First-principles data

Q: What does r2SCAN+D4 give for ordered BiSbTe₀.₅S₂.₅ in P1̄, No. 2?
A: The net moment is 0.00 μB/atom.

Task: estimate the r²SCAN result for LaHfSbO₆ in P312, No. 149.
Answer: net moment 0.00 μB/atom

Q: What does r²SCAN give for NbMn₂Fe₄Ga₆ in Immm, No. 71?
A: The net moment is 1.00 μB/atom.

Task: estimate the GGA-PBEsol result for Na3In3Te2Se4 in R3m.
Answer: net moment 0.00 μB/atom

Task: estimate the HSE result for LiLu₃O₅ in P3̄, No. 147.
Answer: net moment 0.00 μB/atom

Task: estimate the r²SCAN result for Al₂B₂P₂O₁₁ in Imm2, No. 44.
Answer: net moment 0.00 μB/atom

Q: What does r²SCAN give for ScPtBe in P6₃/mmc, No. 194?
A: The net moment is 0.00 μB/atom.

Q: What does r2SCAN+rVV10 give for Ni₅V₂O₉F₃ in P1, No. 1 (remark: the magnetic order is undecided)?
A: The net moment is 0.16 μB/atom.

Q: What does HSE give for Na₂Sr₂W₃O₁₂ in P1, No. 1?
A: The net moment is 0.00 μB/atom.

Task: estimate the GGA-PBE result for HgPSe3 in C2/c.
Answer: net moment 0.00 μB/atom

Q: What does r²SCAN give for CeIrCu in Pnma, No. 62?
A: The net moment is 0.00 μB/atom.

Task: estimate the GGA-PBE result for gadolinium orthoaluminate in R3̄c, No. 167.
Answer: net moment 0.00 μB/atom